First-principles data

Ga6NP3Sb2 (#156), at the lattice parameters of In6NP3Sb2 / PBE / density of states within about 0.4 eV of the Fermi level: 0.167 states/eV per atom
TiV3O8 (#10) / revTPSS / density of states within about 0.4 eV of the Fermi level: 0.417 states/eV per atom / spin polarisation near the Fermi level: 95.09 % / largest spin moment on one atom: 1.160 μB